At the DFT-PBE level, Nb substituting for Ti in rock-salt TiN [Fm-3m] (1 in 16) shows an electronic density of states near the Fermi level (within about 0.4 eV) of 0.418 states/eV per atom.